the reaction HCOOH* → HCOO* + H* on Ir(111) precovered with 2.9 PF3 per nm², 1.03 nm² cell by rev-vdW-DF2 (remark: this method missed its lab check on clean surfaces' barriers; any barrier to entering the layer is left out) -> Ea,app (from the gas-phase reactant) -0.36 eV
the reaction O2* → 2 O* on Ru(0001) precovered with 3.1 Me-amd per nm², 1.59 nm² cell, Me-amd: N,N'-dimethylacetamidinate by r2SCAN+rVV10//rev-vdW-DF2 (remark: the same calculation in rev-vdW-DF2 missed its lab check on clean surfaces' barriers; any barrier to entering the layer is left out) -> Ea,app (from the gas-phase reactant) -2.46 eV
reaction Rh(EtCp)(chd)* → Rh(chd)* + (EtCp)* on Rh(111) precovered with 7.6 CO per nm², 1.57 nm² cell, chd: 1,3-cyclohexadiene by rev-vdW-DF2 (remark: this method missed its lab check on clean surfaces' barriers; a lower path may have been missed; any barrier to entering the layer is left out; DFT didn't follow the whole path) -> Ea,app (from the gas-phase reactant) -1.68 eV
SiH(CH3)3* → SiH(CH3)2* + CH3* on Mo(110) precovered with 10.7 F atoms/nm², simulation cell of 1.12 nm² in the surface plane by rev-vdW-DF2 (remark: this method missed its lab check on clean surfaces' barriers; the layer has a lower arrangement that the search missed; the layer rearranges into a higher form than its reference, and a lower one may exist; only an estimate, as no saddle converged) -> Ea,app (from the gas-phase reactant) 0.32 eV